{"compound": "gas-phase bond fission of ZrCl3(NiPr2) yielding ZrCl2(NiPr2) + Cl", "method": "r²SCAN-D4//ωB97X-D3(BJ)", "remark": "not checked against measurements", "bond dissociation energy at 0 K [eV]": 5.11}
{"compound": "gas-phase dissociation SbH(iPr)2 → SbH(iPr) + iPr", "method": "PBE0-D3(BJ)//ωB97X-D3(BJ)", "remark": "not checked against measurements", "bond dissociation energy at 0 K [eV]": 2.09}
{"compound": "vapor-phase Fe(CO)4(PF3) splitting into neutral Fe(CO)4 and PF3 fragments", "method": "r²SCAN-D4//ωB97X-D3(BJ)", "remark": "not checked against measurements; the double hybrid and the other functionals disagree; a ground state's spin is unsure", "bond dissociation energy at 0 K [eV]": 1.77}
{"compound": "gas-phase dissociation CoCp(C4H6) → CoCp + 1,3-C4H6", "system": "ligand: butadiene", "method": "B2GP-PLYP-D3(BJ)//ωB97X-D3(BJ)", "remark": "not checked against measurements", "bond dissociation energy at 0 K [eV]": 3.35}
{"compound": "gas-phase dissociation CrCp(CO)(NO) → CrCp(NO) + CO", "method": "r²SCAN-D4//ωB97X-D3(BJ)", "remark": "not checked against measurements; a ground state's spin is unsure", "bond dissociation energy at 0 K [eV]": 1.71}
{"compound": "vapor-phase Nb(SiH3)Cl4 splitting into neutral NbCl4 and SiH3 fragments", "method": "CCSD(T)//ωB97X-D3(BJ)", "remark": "not checked against measurements", "bond dissociation energy at 0 K [eV]": 1.46}
{"compound": "gas-phase dissociation SiCl3(iPr-amd) → SiCl2(iPr-amd) + Cl", "system": "iPr-amd: N,N'-diisopropylacetamidinato", "method": "B2GP-PLYP-D3(BJ)//ωB97X-D3(BJ)", "remark": "not checked against measurements", "bond dissociation energy at 0 K [eV]": 4.48}
{"compound": "vapor-phase WOCl4(OH2) splitting into neutral WOCl4 and H2O fragments", "method": "CCSD(T)//ωB97X-D3(BJ)", "remark": "not checked against measurements; some of this molecule's thresholds have a large triples correction", "bond dissociation energy at 0 K [eV]": 0.61}